Calculated properties

## Ti2Pt9In [P4/mmm], neutral platinum monovacancy (site 4 of 4), 24-atom cell, from the pure elements
rSCAN results
remark: doubtful: it includes the strain energy of another functional's geometry
formation energy: 1.5 eV

## AgAlGeS4 [I-4], neutral germanium monovacancy, 35-atom cell, from the pure elements
SCAN+rVV10 results
remark: doubtful: it includes the strain energy of another functional's geometry
formation energy: 3.5 eV

## FeCl4 (iron tetrachloride) [Cmmm], neutral iron antisite on the chlorine site (1-fold site), 30-atom cell, Cl-rich
BEEF-vdW results
remark: doubtful: it includes the strain energy of another functional's geometry
formation energy: 2.0 eV

## Mg2CdZn5O8 [P3m1], neutral zinc antisite on the magnesium site (site 1 of 2), 48-atom cell, from the pure elements
MS-PBEl results
remark: doubtful: it includes the strain energy of another functional's geometry
formation energy: 2.5 eV

## In3Ga3S8 [Imm2], neutral S vacancy (site 2 of 4), 28-atom cell, from the pure elements
DFT (PBEsol) results
formation energy: 1.4 eV

## LiAs (lithium monoarsenide) [P21/c], neutral arsenic monovacancy (site 1 of 2), 32-atom cell, Li-rich
PET-OMat-S (machine-learned potential) results
formation energy: -0.1 eV

## Ba3Zn2Sn2 [C2/m], neutral tin self-interstitial, 28-atom cell, from the pure elements
hybrid DFT (HSE06) results
remark: doubtful: it includes the strain energy of another functional's geometry
formation energy: -0.2 eV

## Hf5Ru6Sn [Immm], neutral ruthenium monovacancy (14-fold site), 24-atom cell, from the pure elements
DFT (r2SCAN) results
formation energy: 2.2 eV

## Ti2PdN [P63/mmc], neutral palladium self-interstitial, 32-atom cell, from the pure elements
DFT (r2SCAN) results
remark: doubtful
formation energy: 4.5 eV

## MnCl4 (manganese tetrachloride) [C2/c], neutral manganese monovacancy, 30-atom cell, Mn-rich
rVV10 results
formation energy: 5.7 eV

## Mg3Ir2RhSn3 [P-62m], neutral rhodium antisite on the iridium site, 27-atom cell, from the pure elements
PET-OMAD-S (machine-learned potential) results
formation energy: -0.4 eV

## Zn5S2SeTe2 [R3m], neutral sulfur monovacancy (site 2 of 2), 40-atom cell, from the pure elements
hybrid DFT (HSE06) results
remark: doubtful: it includes the strain energy of another functional's geometry
formation energy: 3.9 eV